Simulation summary

substitutional Hg at the Σ5(210)[001] symmetric tilt grain boundary in fcc Al, GB doped with 1 Hg per 0.18 nm², tension along z (GB normal) at 0 K, ε_xx = ε_yy = 0, 32-site bicrystal, min. width 4.0 Å, inter-GB distance 15 Å, ε_zz referred to the undoped bicrystal length, σ_zz > 0 for tension
functional: RPBE
σ_nn(ε = 0%): -2.7 GPa
σ_nn(ε = 3%): 0.2 GPa
σ_nn(ε = 6%): 2.4 GPa
σ_nn(ε = 9%): 4.1 GPa
σ_nn(ε = 12%): 5.2 GPa
σ_nn(ε = 12.75%): 5.2 GPa

perfect crystal of fcc Cu, T = 0 K, pulled ⊥ (210), fixed transverse lattice, no shear, minimal cell (no slip possible), σ > 0 in tension
functional: r2SCAN
σ_nn(ε = 31.5%): 22.7 GPa
σ_nn(ε = 33%): 22.6 GPa
σ_nn(ε = 36%): 22.5 GPa
σ_nn(ε = 39%): 22.4 GPa

Re substituting for Mo at the Σ5 (310)[001] symmetric tilt grain boundary in bcc Mo, one Re atom per 0.31 nm² of boundary, pulled along its normal at 0 K with the lateral lattice held, 52-site bicrystal 5.2 Å across at its narrowest with boundaries 13 Å apart, strain counted from the clean bicrystal's length, tension positive
functional: r2SCAN
σ_nn(ε = 0%): 0.3 GPa
σ_nn(ε = 3%): 11.8 GPa
σ_nn(ε = 6%): 20.9 GPa
σ_nn(ε = 9%): 27.7 GPa
σ_nn(ε = 10.5%): 27.8 GPa
σ_nn(ε = 11.25%): 26.9 GPa